Relaxed structures from a DFT study of Ta on Si's site at the 90° Shockley partial in Si (Fd-3m)

They can include metastable forms and reference structures, such as a clean host or a free molecule. Learned potentials proposed many of the starting structures, and made any amorphous part.

The defect in the dipole's cell (Si575Ta, net moment 1 μB), relaxed in r2SCAN:
576
Lattice="18.8602 -18.9094 0.0129 21.0645 18.9094 -0.0214 0 0 15.3992" pbc="T T T"
Si 19.63 -16.149 0.013
Si 21.819 -15.347 0.016
Si 15.051 -13.014 0.01
Si 21.733 -12.989 0.013
Si 17.276 -12.212 0.014
Si 23.919 -12.16 0.012
Si 10.544 -9.866 0.017
Si 17.258 -9.845 0.012
Si 23.901 -9.817 0.01
Si 19.486 -9.056 0.012
Si 19.525 -6.695 0.013
Si 26.138 -6.694 0.005
Si 8.26 -5.88 0.009
Si 15.074 -5.899 0.007
Si 21.755 -5.901 0.011
Si 28.351 -5.934 0.026
Si 28.409 -3.59 0.048
Si 15.176 -3.532 0.007
Si 21.87 -3.543 0.013
Si 3.676 -2.754 0.015
Si 17.452 -2.76 0.009
Si 24.106 -2.747 0.007
Si 17.751 -0.411 0.018
Si 24.407 -0.399 -0.004
Si 1.071 0.397 0.019
Si 19.992 0.395 0.005
Si 20.262 2.745 0.013
Si 26.978 2.717 0.009
Si 33.968 2.668 0
Si 7.335 2.791 0.001
Si 13.743 2.89 0.018
Si 22.509 3.545 0.017
Si 36.185 3.525 -0.006
Si 15.954 3.597 0.01
Si 16.016 5.932 0.008
Si 22.616 5.904 0.01
Si 29.338 5.852 0.04
Si 31.594 6.639 0.004
Si 18.226 6.704 0.005
Si 24.858 6.686 0.016
Si 18.25 9.049 0.001
Si 11.643 9.059 -0.012
Si 24.89 9.052 0.006
Si 13.851 9.811 0.02
Si 20.456 9.848 -0.003
Si 27.125 9.837 0.015
Si 13.832 12.142 0.046
Si 20.422 12.203 -0.01
Si 27.102 12.212 -0.001
Si 22.629 12.997 -0.009
Si 22.533 15.356 -0.015
Si 30.592 -2.777 0.051
Si 3.339 -0.396 0.076
Si 7.626 0.428 0.071
Si 29.278 3.46 0.064
Si 13.352 0.608 0.267
Si 31.246 -0.579 0.816
Si 11.136 0.614 1.257
Si 33.426 -0.624 1.736
Si 11.724 -3.424 1.807
Si 10.575 2.864 1.761
Si 16.303 -16.152 1.928
Si 18.507 -15.349 1.936
Si 18.413 -12.992 1.935
Si 25.021 -12.958 1.923
Si 13.888 -12.26 1.936
Si 20.622 -12.2 1.935
Si 13.891 -9.866 1.929
Si 20.596 -9.843 1.934
Si 27.188 -9.817 1.907
Si 16.132 -9.065 1.939
Si 29.408 -9.097 1.925
Si 9.429 -9.037 1.944
Si 22.805 -9.043 1.936
Si 29.409 -6.777 1.933
Si 16.171 -6.688 1.942
Si 22.839 -6.692 1.936
Si 9.436 -6.633 1.93
Si 18.42 -5.91 1.94
Si 25.055 -5.908 1.929
Si 11.69 -5.823 1.87
Si 25.149 -3.556 1.936
Si 4.832 -3.529 1.944
Si 18.529 -3.546 1.945
Si 33.774 -2.923 1.923
Si 20.782 -2.753 1.937
Si 14.064 -2.703 1.911
Si 21.037 -0.4 1.94
Si 27.6 -0.422 1.936
Si 23.295 0.4 1.914
Si 37.665 0.395 1.869
Si 16.97 2.746 1.938
Si 23.606 2.749 1.942
Si 4.068 2.763 1.931
Si 32.714 3.374 1.925
Si 19.195 3.541 1.94
Si 6.221 3.609 1.904
Si 12.71 3.725 1.923
Si 32.712 5.793 1.921
Si 19.299 5.895 1.931
Si 25.975 5.885 1.941
Si 12.734 6.032 1.93
Si 14.951 6.727 1.933
Si 21.52 6.697 1.933
Si 8.34 6.769 1.862
Si 28.26 9.047 1.943
Si 14.957 9.053 1.937
Si 21.556 9.057 1.926
Si 17.155 9.839 1.924
Si 23.779 9.851 1.928
Si 17.121 12.182 1.915
Si 23.755 12.215 1.92
Si 19.309 12.989 1.913
Si 25.978 13.015 1.924
Si 19.209 15.341 1.899
Si 21.392 16.146 1.905
Si 21.05 18.502 1.9
Si 31.589 -5.979 1.984
Si 31.572 -3.635 2.015
Si 27.364 -2.78 1.965
Si 7.057 -2.703 1.955
Si 14.536 -0.376 2.013
Si 4.471 0.417 1.996
Si 16.757 0.393 1.967
Si 30.364 2.643 2.029
Si 25.89 3.512 1.951
Si 28.234 6.652 1.973
Si 6.785 -0.337 2.105
Si 29.797 0.332 2.374
Si 11.237 -0.342 3.467
Si 34.323 0.351 3.702
Si 9.463 3.682 3.695
Si 26.089 -9.07 3.84
Si 12.777 -9.031 3.846
Si 12.796 -6.631 3.825
Si 10.663 -2.648 3.755
Si 36.605 -0.416 3.786
Si 1.078 0.404 3.829
Si 26.522 0.37 3.835
Si 33.985 2.709 3.823
Si 13.685 2.778 3.83
Si 36.207 3.535 3.83
Si 9.447 6.007 3.764
Si 18.241 9.029 3.844
Si 20.446 9.837 3.848
Si 20.415 12.194 3.838
Si 27.144 12.265 3.847
Si 22.619 12.99 3.841
Si 22.518 15.347 3.83
Si 18.116 16.142 3.828
Si 19.634 -16.146 3.862
Si 21.822 -15.343 3.867
Si 15.062 -13.009 3.855
Si 21.727 -12.992 3.861
Si 17.285 -12.213 3.86
Si 23.921 -12.195 3.857
Si 10.547 -9.868 3.863
Si 23.889 -9.852 3.857
Si 17.263 -9.848 3.859
Si 19.489 -9.061 3.86
Si 19.527 -6.701 3.86
Si 26.097 -6.743 3.853
Si 28.311 -6.039 3.852
Si 15.06 -5.872 3.866
Si 21.751 -5.905 3.861
Si 8.323 -5.798 3.864
Si 28.336 -3.731 3.865
Si 34.834 -3.635 3.871
Si 15.136 -3.495 3.873
Si 21.858 -3.55 3.861
Si 8.311 -3.383 3.854
Si 3.652 -2.759 3.857
Si 24.084 -2.757 3.859
Si 17.432 -2.747 3.873
Si 3.317 -0.401 3.86
Si 17.726 -0.397 3.935
Si 24.302 -0.402 3.857
Si 13.436 0.421 3.907
Si 19.993 0.395 3.897
Si 20.268 2.747 3.867
Si 26.98 2.704 3.896
Si 7.288 2.893 3.856
Si 15.904 3.54 3.858
Si 22.514 3.546 3.864
Si 29.35 5.831 3.916
Si 15.997 5.888 3.853
Si 22.623 5.909 3.858
Si 31.604 6.636 3.854
Si 18.209 6.679 3.853
Si 24.866 6.697 3.859
Si 11.641 6.767 3.851
Si 11.64 9.087 3.855
Si 24.906 9.071 3.852
Si 13.855 9.818 3.857
Si 27.144 9.875 3.858
Si 13.841 12.146 3.871
Si 16.029 12.938 3.854
Si 30.469 -2.862 3.98
Si 29.315 3.432 3.978
Si 7.696 0.603 4.123
Si 29.888 -0.628 4.556
Si 9.901 0.606 5.123
Si 27.698 -0.613 5.587
Si 10.44 2.849 5.628
Si 11.715 -3.433 5.741
Si 33.45 -0.436 5.696
Si 37.714 0.4 5.708
Si 8.352 6.745 5.714
Si 21.109 18.512 5.744
Si 16.295 -16.153 5.783
Si 18.502 -15.355 5.79
Si 18.409 -12.997 5.789
Si 25.017 -12.946 5.796
Si 13.94 -12.205 5.782
Si 20.618 -12.208 5.789
Si 20.587 -9.852 5.788
Si 13.917 -9.829 5.771
Si 27.193 -9.831 5.76
Si 22.796 -9.06 5.782
Si 29.4 -9.071 5.79
Si 9.429 -9.042 5.789
Si 16.153 -9.047 5.783
Si 16.187 -6.68 5.781
Si 22.821 -6.714 5.787
Si 29.402 -6.749 5.795
Si 9.436 -6.641 5.785
Si 31.61 -6.018 5.812
Si 18.433 -5.906 5.786
Si 25.032 -5.945 5.78
Si 11.685 -5.83 5.764
Si 31.592 -3.695 5.836
Si 25.096 -3.61 5.788
Si 4.813 -3.54 5.776
Si 18.544 -3.548 5.788
Si 27.304 -2.9 5.775
Si 20.795 -2.751 5.791
Si 33.716 -2.804 5.762
Si 7.025 -2.704 5.769
Si 14.026 -2.698 5.823
Si 21.076 -0.402 5.811
Si 4.299 0.408 5.819
Si 23.315 0.405 5.805
Si 16.955 2.742 5.79
Si 4.067 2.773 5.782
Si 23.599 2.756 5.795
Si 19.187 3.534 5.787
Si 25.871 3.532 5.797
Si 32.859 3.512 5.783
Si 6.227 3.629 5.8
Si 12.655 3.578 5.756
Si 12.7 5.923 5.761
Si 19.294 5.893 5.78
Si 25.969 5.9 5.789
Si 32.783 5.885 5.773
Si 14.917 6.678 5.771
Si 21.518 6.691 5.781
Si 28.223 6.677 5.807
Si 14.944 9.014 5.769
Si 21.553 9.051 5.774
Si 28.255 9.062 5.786
Si 17.15 9.801 5.769
Si 23.775 9.843 5.775
Si 17.133 12.14 5.761
Si 23.747 12.208 5.766
Si 19.312 12.982 5.762
Si 25.966 13.007 5.767
Si 19.228 15.34 5.751
Si 21.41 16.148 5.759
Si 6.514 -0.371 5.881
Si 16.6 0.401 5.862
Si 30.636 2.688 5.877
Si 14.274 -0.337 5.955
Si 31.273 0.381 6.103
Si 9.808 -0.373 7.31
Si 10.41 -2.679 7.597
Si 26.79 0.339 7.604
Si 34.52 0.365 7.604
Si 9.459 3.672 7.588
Si 9.437 5.995 7.642
Si 19.628 -16.149 7.72
Si 21.818 -15.348 7.72
Si 15.068 -12.997 7.714
Si 21.732 -12.991 7.715
Si 17.289 -12.203 7.717
Si 23.918 -12.163 7.714
Si 10.55 -9.859 7.715
Si 17.264 -9.837 7.714
Si 23.898 -9.821 7.711
Si 19.49 -9.052 7.714
Si 12.787 -9.049 7.698
Si 26.106 -9.041 7.687
Si 12.819 -6.664 7.676
Si 19.528 -6.691 7.717
Si 26.132 -6.701 7.703
Si 8.259 -5.878 7.708
Si 15.078 -5.895 7.709
Si 21.757 -5.9 7.715
Si 28.347 -5.942 7.72
Si 28.397 -3.599 7.724
Si 34.834 -3.648 7.652
Si 8.185 -3.505 7.697
Si 15.179 -3.529 7.71
Si 21.868 -3.541 7.721
Si 3.677 -2.752 7.719
Si 17.457 -2.757 7.715
Si 24.105 -2.75 7.715
Si 17.762 -0.409 7.73
Si 24.471 -0.406 7.676
Si 36.727 -0.415 7.656
Si 1.067 0.397 7.74
Si 20.009 0.394 7.726
Si 20.263 2.745 7.716
Si 27.025 2.703 7.684
Si 34.012 2.702 7.71
Si 7.332 2.791 7.701
Si 13.741 2.89 7.718
Si 29.331 3.447 7.734
Si 22.509 3.543 7.718
Si 36.22 3.546 7.703
Si 15.951 3.599 7.709
Si 29.359 5.845 7.714
Si 16.014 5.934 7.704
Si 22.615 5.903 7.71
Si 31.609 6.649 7.697
Si 11.642 6.735 7.682
Si 18.225 6.703 7.705
Si 24.856 6.685 7.712
Si 18.25 9.047 7.701
Si 11.642 9.058 7.688
Si 24.889 9.053 7.704
Si 13.862 9.78 7.695
Si 20.454 9.849 7.698
Si 27.12 9.849 7.705
Si 13.856 12.1 7.698
Si 20.422 12.204 7.692
Si 27.099 12.22 7.695
Si 16.034 12.924 7.671
Si 22.629 13 7.694
Si 22.534 15.358 7.69
Si 18.121 16.13 7.67
Si 30.614 -2.885 7.792
Si 3.336 -0.395 7.786
Si 7.621 0.428 7.77
Si 13.349 0.608 7.967
Si 31.189 -0.639 8.228
Si 11.133 0.613 8.956
Si 33.336 -0.63 9.352
Si 11.724 -3.422 9.507
Si 10.574 2.864 9.46
Si 16.303 -16.155 9.647
Si 18.507 -15.35 9.646
Si 18.414 -12.992 9.641
Si 25.019 -12.96 9.624
Si 13.894 -12.254 9.637
Si 20.623 -12.199 9.639
Si 13.894 -9.861 9.63
Si 20.599 -9.842 9.636
Si 27.185 -9.823 9.608
Si 16.135 -9.062 9.641
Si 29.401 -9.1 9.627
Si 9.431 -9.033 9.64
Si 22.808 -9.04 9.638
Si 29.404 -6.779 9.633
Si 16.175 -6.685 9.645
Si 22.846 -6.688 9.639
Si 9.437 -6.63 9.629
Si 18.425 -5.906 9.644
Si 25.064 -5.904 9.631
Si 11.69 -5.821 9.569
Si 31.654 -3.821 9.639
Si 25.164 -3.551 9.64
Si 4.832 -3.529 9.647
Si 33.781 -2.92 9.59
Si 14.063 -2.702 9.612
Si 20.794 -2.749 9.647
Si 21.095 -0.399 9.649
Si 23.387 0.39 9.626
Si 37.663 0.391 9.632
Si 23.624 2.745 9.631
Si 4.068 2.762 9.634
Si 16.967 2.752 9.639
Si 32.735 3.389 9.628
Si 19.194 3.543 9.64
Si 25.907 3.5 9.626
Si 6.22 3.608 9.606
Si 12.709 3.725 9.622
Si 32.719 5.806 9.62
Si 19.297 5.897 9.632
Si 25.982 5.879 9.626
Si 12.732 6.032 9.63
Si 14.95 6.726 9.631
Si 21.519 6.698 9.632
Si 28.233 6.67 9.634
Si 8.338 6.764 9.563
Si 14.958 9.051 9.634
Si 21.554 9.058 9.626
Si 28.258 9.059 9.624
Si 17.155 9.837 9.623
Si 23.778 9.851 9.626
Si 17.121 12.178 9.616
Si 23.754 12.215 9.621
Si 19.309 12.986 9.616
Si 25.977 13.015 9.625
Si 19.209 15.337 9.606
Si 21.392 16.145 9.613
Si 21.05 18.501 9.635
Si 31.628 -6.116 9.654
Si 18.537 -3.542 9.651
Si 27.387 -2.782 9.655
Si 7.056 -2.703 9.656
Si 14.534 -0.374 9.713
Si 27.66 -0.431 9.65
Si 4.472 0.416 9.702
Si 16.753 0.398 9.669
Si 30.391 2.673 9.713
Si 6.786 -0.338 9.807
Si 29.885 0.348 9.835
Si 11.235 -0.342 11.165
Si 9.464 3.68 11.396
Si 26.1 -9.055 11.541
Si 12.776 -9.029 11.546
Si 12.796 -6.629 11.525
Si 10.662 -2.648 11.455
Si 36.493 -0.433 11.503
Si 34.128 0.269 11.455
Si 1.088 0.404 11.545
Si 33.94 2.657 11.538
Si 13.684 2.779 11.529
Si 36.171 3.508 11.538
Si 9.447 6.004 11.464
Si 31.601 6.642 11.55
Si 24.871 6.692 11.55
Si 18.238 9.032 11.546
Si 24.908 9.067 11.546
Si 20.444 9.837 11.55
Si 20.412 12.193 11.542
Si 27.145 12.26 11.545
Si 16.023 12.939 11.549
Si 22.618 12.987 11.543
Si 22.515 15.343 11.536
Si 18.101 16.141 11.529
Si 19.637 -16.146 11.569
Si 21.825 -15.34 11.57
Si 15.045 -13.029 11.56
Si 21.732 -12.988 11.563
Si 17.273 -12.223 11.563
Si 23.925 -12.187 11.559
Si 10.548 -9.864 11.562
Si 17.26 -9.855 11.561
Si 23.899 -9.84 11.558
Si 19.488 -9.061 11.561
Si 19.534 -6.699 11.562
Si 26.119 -6.72 11.555
Si 28.334 -5.996 11.56
Si 15.059 -5.87 11.566
Si 21.762 -5.897 11.563
Si 8.323 -5.8 11.563
Si 28.381 -3.668 11.571
Si 34.818 -3.63 11.562
Si 15.136 -3.494 11.573
Si 21.882 -3.541 11.566
Si 8.311 -3.385 11.554
Si 30.618 -3.047 11.565
Si 3.651 -2.763 11.561
Si 17.431 -2.744 11.572
Si 24.118 -2.742 11.568
Si 3.323 -0.404 11.569
Si 17.733 -0.395 11.628
Si 24.423 -0.394 11.587
Si 13.433 0.422 11.604
Si 20.006 0.395 11.585
Si 26.697 0.367 11.623
Si 20.274 2.747 11.562
Si 26.982 2.723 11.587
Si 7.29 2.892 11.557
Si 15.902 3.547 11.56
Si 22.523 3.543 11.555
Si 29.267 3.514 11.609
Si 15.993 5.898 11.558
Si 22.627 5.907 11.552
Si 29.334 5.886 11.578
Si 18.208 6.682 11.554
Si 11.64 6.766 11.551
Si 11.638 9.085 11.556
Si 13.861 9.795 11.568
Si 27.147 9.869 11.553
Si 13.849 12.114 11.589
Si 30.557 -0.756 11.797
Si 7.701 0.603 11.823
Si 9.905 0.606 12.825
Si 10.442 2.849 13.329
Si 11.714 -3.434 13.44
Si 33.029 -0.518 13.423
Si 37.668 0.385 13.393
Si 8.352 6.744 13.414
Si 21.082 18.507 13.438
Si 16.281 -16.164 13.481
Si 18.491 -15.359 13.489
Si 18.406 -12.999 13.489
Si 25.018 -12.945 13.496
Si 13.913 -12.227 13.482
Si 20.618 -12.204 13.488
Si 13.904 -9.844 13.47
Si 20.595 -9.845 13.487
Si 27.193 -9.833 13.46
Si 16.143 -9.058 13.482
Si 29.396 -9.072 13.49
Si 9.428 -9.044 13.489
Si 22.806 -9.044 13.482
Si 29.397 -6.751 13.501
Si 16.182 -6.687 13.48
Si 22.846 -6.692 13.487
Si 9.435 -6.643 13.485
Si 31.606 -6.042 13.53
Si 18.43 -5.91 13.484
Si 25.064 -5.904 13.481
Si 11.683 -5.831 13.464
Si 18.544 -3.55 13.483
Si 25.171 -3.557 13.487
Si 4.816 -3.547 13.477
Si 20.797 -2.752 13.486
Si 27.397 -2.798 13.501
Si 33.708 -2.806 13.461
Si 7.026 -2.706 13.469
Si 14.024 -2.697 13.521
Si 27.926 -0.498 13.482
Si 21.083 -0.402 13.497
Si 4.312 0.409 13.518
Si 23.325 0.404 13.488
Si 16.956 2.744 13.487
Si 4.072 2.773 13.481
Si 23.599 2.756 13.491
Si 30.484 2.773 13.512
Si 19.19 3.535 13.482
Si 25.866 3.54 13.496
Si 32.794 3.463 13.484
Si 6.229 3.629 13.5
Si 12.656 3.579 13.456
Si 12.701 5.924 13.462
Si 19.296 5.894 13.479
Si 25.965 5.904 13.487
Si 32.749 5.853 13.476
Si 14.915 6.685 13.483
Si 21.522 6.689 13.478
Si 28.22 6.675 13.508
Si 14.939 9.023 13.493
Si 21.554 9.049 13.473
Si 28.254 9.059 13.487
Si 17.145 9.807 13.472
Si 23.779 9.838 13.473
Si 17.122 12.147 13.463
Si 23.749 12.203 13.465
Si 19.304 12.984 13.464
Si 25.97 12.999 13.468
Si 19.21 15.34 13.455
Si 21.397 16.146 13.46
Si 31.608 -3.729 13.556
Si 6.522 -0.373 13.582
Si 14.271 -0.337 13.65
Si 16.596 0.402 13.551
Ta 30.462 0.279 13.97
Si 9.812 -0.373 15.011
Si 34.374 0.317 15.224
Si 10.411 -2.68 15.297
Si 36.634 -0.417 15.316
Si 26.694 0.361 15.341
Si 9.461 3.674 15.288
Si 9.439 5.996 15.341
Si 12.781 -9.056 15.397
Si 26.108 -9.035 15.385
Si 12.816 -6.669 15.375
Si 34.81 -3.645 15.364
Si 8.186 -3.507 15.397
Si 11.644 6.736 15.381
Si 16.022 12.931 15.376
Si 18.098 16.136 15.372
